DFT results

formula  symmetry  system  functional  result
MgZnO2  I41/amd, No. 141  biaxially strained by -2.25% in the (001) plane, cell otherwise fixed  rigid-ion Morse (force field)  strain energy 13.66 meV atom⁻¹; mean in-plane normal stress in the tension-positive convention -11.29 GPa
BaSrSe2O6  R-3, No. 148  +1.5% uniaxial deformation along [1-100], cell otherwise fixed  r2SCAN  strain energy 1.219 meV atom⁻¹; stress along the uniaxial loading direction (positive for tension) 1.426 GPa
Ba2AgAuSb2  Pc  +1% uniaxial strain along [100]  SevenNet-0 (machine-learned potential)  strain energy 0.289 meV atom⁻¹; stress along the uniaxial loading direction (positive for tension) 0.281 GPa
SrBeSbH  P3m1, No. 156  -1.5% [0001] uniaxial strain  r2SCAN+rVV10  strain energy 1.110 meV atom⁻¹; stress along the uniaxial loading direction (positive for tension) -1.188 GPa
Si  C2/m, No. 12  +1.5% biaxial strain parallel to (001)  PET-OMAD-S (machine-learned potential)  strain energy 4.156 meV atom⁻¹; mean in-plane normal stress in the tension-positive convention 2.094 GPa
PbCd2ZnSe4  Pm  +1.2% biaxial strain in the (001) plane  SevenNet-0 (machine-learned potential)  strain energy 1.326 meV atom⁻¹; mean in-plane normal stress in the tension-positive convention 0.572 GPa
Pd7Cd  Fm-3m, No. 225  -1.2% [110] uniaxial strain  MACE-MPA-0 (machine-learned potential)  strain energy 0.930 meV atom⁻¹; stress along the uniaxial loading direction (positive for tension) -1.603 GPa
VFe4AlSi2  R-3m  -2.25% biaxial strain in the (10-10) plane  PBEsol  strain energy 18.68 meV atom⁻¹; mean in-plane normal stress in the tension-positive convention -12.98 GPa
Cu4TiTe4  I-42m, No. 121  -0.75% [110] uniaxial strain  LDA  strain energy 0.339 meV atom⁻¹; stress along the uniaxial loading direction (positive for tension) -0.635 GPa
ScIr2Ga  Fm-3m  -1% biaxial strain in the (110) plane  SevenNet-l3i5 (machine-learned potential)  strain energy 2.584 meV atom⁻¹; mean in-plane normal stress in the tension-positive convention -2.746 GPa
LiVTe2  P63/mmc  -1% biaxial strain in the (0001) plane  PBEsol  strain energy 1.626 meV atom⁻¹; mean in-plane normal stress in the tension-positive convention -1.223 GPa
Li2TlGaTe4  I-4  +2% uniaxial strain along [001], other dimensions held  PBEsol+D3(BJ)  strain energy 1.475 meV atom⁻¹; stress along the uniaxial loading direction (positive for tension) 0.841 GPa